Computed values

HSE06 on r²SCAN geometries predicts that an O atom (of a hydroxyl; neighbours Zn at 1.97 Å (which has 4 O), Zn at 2.17 Å (4 O), In at 2.20 Å (5 O); H at 0.970 Å; 0.97 Å from the defect) at interstitial H (charge +1; as a hydroxyl; nearest metals Zn at 2.4 Å, In at 2.6 Å, Zn at 2.6 Å, Zn at 2.8 Å and In at 2.9 Å) in amorphous InGaZnO4 of low density (5.24 g/cm³) (remark: such values missed their lab check; a learned potential made the glass) has a quadrupole coupling C_Q of ¹⁷O of -6.37 MHz and a field-gradient asymmetry η of 0.48.
optB88-vdW//rev-vdW-DF2 gives Rh(cod)Cp adsorbed on Rh(111) precovered with 5.1 O per nm² (1.57 nm² cell, cod: 1,5-cyclooctadiene) (remark: the same calculation in rev-vdW-DF2 missed its lab check on clean surfaces) a formation energy (against Rh(cod)Cp(g)) of -1.51 eV and a change in adsorption energy from the clean surface (positive if weaker) of 0.00 eV.
scalar-relativistic CCSD(T) gives the P–Ir pair (neutral atoms, isolated) (collision treated classically, repulsive wall only, lowest state found, as a function of relative translational energy) (remark: not checked against measurements) a momentum-transfer cross section (at 100 eV) of 3.92 Å², a momentum-transfer cross section (at 300 eV) of 2.51 Å² and a momentum-transfer cross section (at 1000 eV) of 1.34 Å².
ωB97M-V/SMD//B3LYP-D4 gives the H$_3$PO$_4$-aided aqueous reaction of water with the SiCN model cluster Si(NH$_2$)$_3$-N(CH$_3$)$_2$ that breaks the Si–N bond (3 extra explicit H2O, [etchant] = 1 M, associative pathway) (remark: this method missed its lab check) a Gibbs energy of the reactant complex relative to the separated reactants (25 °C) of -38.1 kJ/mol, a Gibbs energy of the first transition state relative to the separated reactants (Si-O forms and H transfer, 25 °C) of -10.0 kJ/mol, a Gibbs energy of the first intermediate relative to the separated reactants (adduct, 25 °C) of -91.1 kJ/mol, a Gibbs energy of the second transition state relative to the separated reactants (2 H transfers, 25 °C) of -60.1 kJ/mol, a Gibbs energy of the second intermediate relative to the separated reactants (adduct, 25 °C) of -78.4 kJ/mol and a Gibbs energy of the third transition state relative to the separated reactants (Si-O forms and H transfer, 25 °C) of -37.0 kJ/mol.
scalar-relativistic MP2 gives an isolated pair of neutral Ar and Ta atoms (lowest electronic state found, relative to the separate atoms) (remark: not checked against measurements) an interaction energy (0.4 Å apart) of 3518.3 eV, an interaction energy (0.45 Å apart) of 2468.9 eV, an interaction energy (0.5 Å apart) of 1765.4 eV, an interaction energy (0.6 Å apart) of 968.3 eV, an interaction energy (0.7 Å apart) of 572.9 eV and an interaction energy (0.8 Å apart) of 350.4 eV.
PBE0-D3(BJ)//ωB97X-D3(BJ) gives dissociative electron ionisation of an isolated RuHCl molecule giving neutral RuCl, H⁺ and 2 outgoing electrons (remark: not checked against measurements; a ground state's spin is unsure) a thermochemical threshold energy at 0 K of 15.99 eV.
PBEsol (partly with r²SCAN force constants) + T-matrix and Boltzmann transport predicts that Sb on Zn's site in wurtzite ZnO (space group P63mc) (charge +3, no free-carrier scattering, 1e20 defects/cm³, averaged over directions) (remark: the same calculation in r2SCAN missed its lab check on dopants that give free carriers; the defect's scattering is probably a little low; the change in the bonds probably reaches beyond the atoms calculated) has a lattice thermal conductivity at 300 K (with only the defect's force-constant change) of 23.8 W/(m K).
ωB97M-V/SMD//B3LYP-D4 with no outer waters gives aqueous [Cu(C7H3NO4)(H2O)2] (square pyramidal, doublet, ligand bound by 2 carboxyl O and 1 ring N; ligand, in any protonation state: dipicolinate) a Wiberg bond order from Cu to the ligand's ring N of 0.27, a Wiberg bond order from Cu to the ligand's carboxyl O of 0.20, a lowest Wiberg bond order from Cu to water of 0.07 and a highest Wiberg bond order from Cu to water of 0.16.